Calculated properties

1. Al2In2N5Sc (space group Cm): r²SCAN+SOC (remark: doubtful) hole conductivity effective mass (directional harmonic mean) 1.443 m_e
2. (001)-oriented Pt8W surface (space group I4/mmm), 5.8 Å thick layer: WC vacuum work function 5.3 eV
3. tetragonal SrHfO3 (space group I4/mcm), Cd substituting for Sr, 1 in 8: GGA-PBEsol (remark: doubtful: the cell's symmetry or starting geometry may have kept it from a lower structure) ΔE_sub 4.8 eV
4. HfRh6SiP3 (space group P-6): HSE density of states within about 0.4 eV of the Fermi energy 0.318 states/eV per atom
5. CaAlSi (space group I41md), Ge substituting for Si, 1 in 10: optB88-vdW density of states within about 0.4 eV of the Fermi energy 0.356 states/eV per atom
6. (11-20)-oriented AgCo3 surface (space group P-6m2), 7.7 Å thick layer: GGA-PBEsol magnetic moment 1.2 μ_B/atom
7. (110)-oriented cobalt monoboride surface (space group I41/amd), 4.1 Å thick layer: SOGGA vacuum work function 5.3 eV
8. H2S2Sr (space group P-3m1), two-dimensional structure, thickness of 4 layers: DFT-LDA VBM depth below vacuum 5.3 eV